F-doped anatase TiO$_{2}$ (I41/amd) with 0.781% of the O sites substituted (4.6×10²⁰ cm⁻³), periodically doped with neutral impurities, r2SCAN cell parameters from before doping, excluding SOC by TASK on r2SCAN geometries (remark: not checked against measurements) → zone-folding-corrected Fermi velocity ratio v$_{F}$(doped)/v$_{F}$(undoped band) 0.98, spectral weight of the unfolded band at the Fermi surface 99 %, proportion of the band's wavefunction weight on F sites at E = E$_{F}$ 0.0 %, fraction of the band on the replaced host atom prior to doping, at the Fermi surface 0.0 %
hexagonal wurtzite-phase CdSe, space group P6₃mc (No. 186), with In on 6.25% of the Cd sites (1.1×10^21 cm^-3), periodic impurity array (q = 0), undoped r2SCAN+rVV10 latt. params., w/o SOC by DFT-r2SCAN (remark: not checked against measurements; the mass is rough, as the band is strongly mixed) → zone-folding-corrected Fermi velocity ratio v$_{F}$(doped)/v$_{F}$(undoped band) 0.93
AlAs (F-43m) with Te on 3.12% of the As sites (6.8×10²⁰ cm⁻³), periodic array of neutral dopants, at the undoped r2SCAN lattice, no spin-orbit coupling by HSE06 on r2SCAN geometries (remark: not checked against measurements) → zone-folding-corrected Fermi velocity ratio v$_{F}$(doped)/v$_{F}$(undoped band) 1.02, spectral weight of the unfolded band at the Fermi surface 93 %, proportion of the band's wavefunction weight on Te sites at E = E$_{F}$ 3.3 %, fraction of the band on the replaced host atom prior to doping, at the Fermi surface 1.3 %
wurtzite CdSe (P63mc) with Al on 1.39% of the Cd sites (2.4×10²⁰ cm⁻³), periodic array of neutral dopants, at the undoped r2SCAN+rVV10 lattice, no spin-orbit coupling by TASK on r2SCAN geometries (remark: not checked against measurements) → zone-folding-corrected Fermi velocity ratio v$_{F}$(doped)/v$_{F}$(undoped band) 1, spectral weight of the unfolded band at the Fermi surface 99 %, proportion of the band's wavefunction weight on Al sites at E = E$_{F}$ 0.5 %, fraction of the band on the replaced host atom prior to doping, at the Fermi surface 0.7 %
HfS$_{2}$:Br (space group P-3m1) with Br substituting 2.08% of S, [Br_S] = 6.2×10²⁰ cm⁻³, layered bulk crystal, periodic neutral dopants, pristine r2SCAN+rVV10 cell, no SOC by LAK on r2SCAN+rVV10 geometries (remark: not checked against measurements) → zone-folding-corrected Fermi velocity ratio v$_{F}$(doped)/v$_{F}$(undoped band) 0.97, spectral weight of the unfolded band at the Fermi surface 87 %, proportion of the band's wavefunction weight on Br sites at E = E$_{F}$ 0.2 %, fraction of the band on the replaced host atom prior to doping, at the Fermi surface 0.4 %
ZnTe (space group F-43m) doped with Cu to 1.1×10²¹ cm⁻³ (6.25% substitution of Zn), periodic impurity array (q = 0), undoped r2SCAN+rVV10 latt. params., w/o SOC by TASK on r2SCAN geometries (remark: not checked against measurements; the mass is rough, as the band is strongly mixed) → zone-folding-corrected Fermi velocity ratio v$_{F}$(doped)/v$_{F}$(undoped band) 0.91
BP (space group F-43m) doped with Sn to 2.7×10²¹ cm⁻³ (6.25% substitution of B), periodically doped with neutral impurities, r2SCAN cell parameters from before doping, excluding SOC by DFT-r2SCAN (remark: not checked against measurements) → zone-folding-corrected Fermi velocity ratio v$_{F}$(doped)/v$_{F}$(undoped band) 0.99, spectral weight of the unfolded band at the Fermi surface 83 %, proportion of the band's wavefunction weight on Sn sites at E = E$_{F}$ 9.1 %, fraction of the band on the replaced host atom prior to doping, at the Fermi surface 2.4 %
SrTiO$_{3}$ in the cubic Pm-3m structure with 12.5% of the Ti atoms replaced by Nb (2.1×10²¹ cm⁻³), periodically doped with neutral impurities, r2SCAN cell parameters from before doping, excluding SOC by LAK on r2SCAN geometries (remark: not checked against measurements; forms that distort the whole host were lower) → zone-folding-corrected Fermi velocity ratio v$_{F}$(doped)/v$_{F}$(undoped band) 1.05, spectral weight of the unfolded band at the Fermi surface 97 %, proportion of the band's wavefunction weight on Nb sites at E = E$_{F}$ 11 %, fraction of the band on the replaced host atom prior to doping, at the Fermi surface 12 %
iodine-doped CdTe (F-43m) with a dopant concentration of 9.0×10²⁰ atoms/cm³ (6.25% of the tellurium replaced), periodic impurity array (q = 0), undoped r2SCAN+rVV10 latt. params., w/o SOC by TASK on r2SCAN geometries (remark: not checked against measurements) → zone-folding-corrected Fermi velocity ratio v$_{F}$(doped)/v$_{F}$(undoped band) 0.99, spectral weight of the unfolded band at the Fermi surface 96 %, proportion of the band's wavefunction weight on I sites at E = E$_{F}$ 2.5 %, fraction of the band on the replaced host atom prior to doping, at the Fermi surface 2.7 %
γ-InSe (R3m) with Cl on 3.12% of the Se sites (5.3×10²⁰ cm⁻³), bulk layered crystal, periodic array of neutral dopants, site beside 3 In (in its layer's upper half, along z), at the undoped r2SCAN+rVV10 lattice, no spin-orbit coupling by r2SCAN on r2SCAN+rVV10 geometries (remark: not checked against measurements) → zone-folding-corrected Fermi velocity ratio v$_{F}$(doped)/v$_{F}$(undoped band) 0.94, spectral weight of the unfolded band at the Fermi surface 95 %, proportion of the band's wavefunction weight on Cl sites at E = E$_{F}$ 2.8 %, fraction of the band on the replaced host atom prior to doping, at the Fermi surface 1.1 %
ZnTe (F-43m) with N on 1.56% of the Te sites (2.8×10²⁰ cm⁻³), periodic array of neutral dopants, at the undoped r2SCAN+rVV10 lattice, no spin-orbit coupling by LAK on r2SCAN geometries (remark: not checked against measurements) → zone-folding-corrected Fermi velocity ratio v$_{F}$(doped)/v$_{F}$(undoped band) 0.96, spectral weight of the unfolded band at the Fermi surface 96 %, proportion of the band's wavefunction weight on N sites at E = E$_{F}$ 0.7 %, fraction of the band on the replaced host atom prior to doping, at the Fermi surface 1.3 %
cadmium-doped AlP (F-43m) with a dopant concentration of 7.6×10²⁰ atoms/cm³ (3.12% of the aluminum replaced), periodically doped with neutral impurities, r2SCAN cell parameters from before doping, excluding SOC by LAK on r2SCAN geometries (remark: not checked against measurements; its carriers are neither clearly free nor bound) → band velocity ratio to the undoped crystal, valence band, unfolded from the dopant superlattice, at the one-hole-per-dopant level 0.93, percentage of spectral weight left in the unfolded valence band at the level reached if each dopant contributed one hole 57 %, Cd contribution to the valence band at the one-hole-per-dopant level 8.5 %, valence-band projection onto the replaced host atom prior to doping, at the Fermi level of one hole per dopant 0.5 %
heavily doped InGaZnO$_{4}$ (R3m) in which 1.4×10²¹ yttrium atoms per cm³ replace 11.1% of the zinc atoms, crystal with separate Ga and Zn layers, neutral dopants in a periodic supercell, undoped r2SCAN lattice parameters, without SOC by HSE06 on r2SCAN geometries (remark: not checked against measurements) → zone-folding-corrected Fermi velocity ratio v$_{F}$(doped)/v$_{F}$(undoped band) 1.02, spectral weight of the unfolded band at the Fermi surface 97 %, proportion of the band's wavefunction weight on Y sites at E = E$_{F}$ 1.1 %, fraction of the band on the replaced host atom prior to doping, at the Fermi surface 0.9 %
sodium-doped ZnTe (F-43m) with a dopant concentration of 2.8×10²⁰ atoms/cm³ (1.56% of the zinc replaced), periodic impurity array (q = 0), undoped r2SCAN+rVV10 latt. params., w/o SOC by DFT-r2SCAN (remark: not checked against measurements) → zone-folding-corrected Fermi velocity ratio v$_{F}$(doped)/v$_{F}$(undoped band) 0.90, spectral weight of the unfolded band at the Fermi surface 87 %, proportion of the band's wavefunction weight on Na sites at E = E$_{F}$ 0.2 %, fraction of the band on the replaced host atom prior to doping, at the Fermi surface 0.3 %
hexagonal wurtzite-phase CdSe, space group P6₃mc (No. 186), with Al on 6.25% of the Cd sites (1.1×10^21 cm^-3), periodic impurity array (q = 0), undoped r2SCAN+rVV10 latt. params., w/o SOC by TASK on r2SCAN geometries (remark: not checked against measurements) → zone-folding-corrected Fermi velocity ratio v$_{F}$(doped)/v$_{F}$(undoped band) 1, spectral weight of the unfolded band at the Fermi surface 94 %, proportion of the band's wavefunction weight on Al sites at E = E$_{F}$ 2.9 %, fraction of the band on the replaced host atom prior to doping, at the Fermi surface 3.3 %
InAlP2 (P-4m2) with Cd on 12.5% of the In sites (1.4×10²¹ cm⁻³), ordered alloy, periodic array of neutral dopants, at the undoped r2SCAN lattice, no spin-orbit coupling by DFT-r2SCAN (remark: not checked against measurements) → zone-folding-corrected Fermi velocity ratio v$_{F}$(doped)/v$_{F}$(undoped band) 0.94, spectral weight of the unfolded band at the Fermi surface 76 %, proportion of the band's wavefunction weight on Cd sites at E = E$_{F}$ 7.2 %, fraction of the band on the replaced host atom prior to doping, at the Fermi surface 2.2 %
Zn$_{2}$SnO$_{4}$ (P$_{4122}$) with 6.25% In substitution for Zn (1.5×10²¹ cm⁻³), dopants: neutral and periodic, site neighbors: 6 O, lattice: undoped r2SCAN, site symmetry: 2, SOC: off by DFT-r2SCAN (remark: not checked against measurements; another form is close in energy, and other methods may prefer it) → zone-folding-corrected Fermi velocity ratio v$_{F}$(doped)/v$_{F}$(undoped band) 1, spectral weight of the unfolded band at the Fermi surface 99 %, proportion of the band's wavefunction weight on In sites at E = E$_{F}$ 3.5 %, fraction of the band on the replaced host atom prior to doping, at the Fermi surface 1.1 %
GaN (hexagonal, P63mc) with 2.78% P occupancy on the N site (1.2×10²¹ cm⁻³), periodically doped with neutral impurities, r2SCAN cell parameters from before doping, excluding SOC by LAK on r2SCAN geometries (remark: not checked against measurements) → conduction band velocity normalized to the undoped band's at the level one electron per dopant would reach (corrected for the dopant array's band folding) 0.99, spectral weight of the unfolded conduction band at the level corresponding to one electron per dopant 95 %, P-derived fraction of the conduction band (CB) at the nominal Fermi level for one electron per impurity 0.8 %, host CB weight on the substitution site before doping (at E$_{F}$ for one electron per dopant) 1.7 %
silicon-doped GaSb (F-43m) with a dopant concentration of 2.7×10²⁰ atoms/cm³ (1.56% of the antimony replaced), periodic impurity array (q = 0), undoped r2SCAN+rVV10 latt. params., w/o SOC by TASK on r2SCAN geometries (remark: not checked against measurements) → zone-folding-corrected Fermi velocity ratio v$_{F}$(doped)/v$_{F}$(undoped band) 0.99, spectral weight of the unfolded band at the Fermi surface 99 %, proportion of the band's wavefunction weight on Si sites at E = E$_{F}$ 0.8 %, fraction of the band on the replaced host atom prior to doping, at the Fermi surface 1.2 %
indium-doped ZnTe (F-43m) with a dopant concentration of 2.8×10²⁰ atoms/cm³ (1.56% of the zinc replaced), periodic impurity array (q = 0), undoped r2SCAN+rVV10 latt. params., w/o SOC by DFT-r2SCAN (remark: not checked against measurements; its carriers are neither clearly free nor bound) → conduction band velocity normalized to the undoped band's at the level one electron per dopant would reach (corrected for the dopant array's band folding) 0.99, spectral weight of the unfolded conduction band at the level corresponding to one electron per dopant 90 %, In-derived fraction of the conduction band (CB) at the nominal Fermi level for one electron per impurity 0.7 %, host CB weight on the substitution site before doping (at E$_{F}$ for one electron per dopant) 0.8 %
P6₃mc phase of InN with 2.78% of its indium atoms replaced by tin (8.9×10²⁰ cm⁻³), periodically doped with neutral impurities, r2SCAN cell parameters from before doping, excluding SOC by HSE06 on r2SCAN geometries (remark: not checked against measurements) → zone-folding-corrected Fermi velocity ratio v$_{F}$(doped)/v$_{F}$(undoped band) 1.01, spectral weight of the unfolded band at the Fermi surface 98 %, proportion of the band's wavefunction weight on Sn sites at E = E$_{F}$ 1.6 %, fraction of the band on the replaced host atom prior to doping, at the Fermi surface 1.1 %
zinc-doped GaSb (F-43m) with a dopant concentration of 5.5×10²⁰ atoms/cm³ (3.12% of the gallium replaced), periodic impurity array (q = 0), undoped r2SCAN+rVV10 latt. params., w/o SOC by LAK on r2SCAN geometries (remark: not checked against measurements) → zone-folding-corrected Fermi velocity ratio v$_{F}$(doped)/v$_{F}$(undoped band) 1, spectral weight of the unfolded band at the Fermi surface 97 %, proportion of the band's wavefunction weight on Zn sites at E = E$_{F}$ 1.5 %, fraction of the band on the replaced host atom prior to doping, at the Fermi surface 0.8 %
heavily doped InGaZnO$_{4}$ (R3m) in which 1.4×10²¹ boron atoms per cm³ replace 11.1% of the indium atoms, periodically doped crystal, Ga and Zn segregated by layer, neutral dopants in a C$_{s}$ configuration, cell held at the pristine r2SCAN size and shape, no spin-orbit interaction by DFT-r2SCAN (remark: not checked against measurements; another form is close in energy, and other methods may prefer it) → conduction band velocity normalized to the undoped band's at the level one electron per dopant would reach (corrected for the dopant array's band folding) 0.95, spectral weight of the unfolded conduction band at the level corresponding to one electron per dopant 89 %, B-derived fraction of the conduction band (CB) at the nominal Fermi level for one electron per impurity 0.7 %, host CB weight on the substitution site before doping (at E$_{F}$ for one electron per dopant) 3.0 %
InAlP$_{2}$ (P-4m2) with a substitutional Cd concentration of 3.4×10²⁰/cm³ (3.12% of In lattice sites), neutral dopants arranged periodically in an ordered alloy, fixed undoped r2SCAN cell, without spin-orbit interaction by LAK on r2SCAN geometries (remark: not checked against measurements; the mass is rough, as the band is strongly mixed) → zone-folding-corrected Fermi velocity ratio v$_{F}$(doped)/v$_{F}$(undoped band) 0.93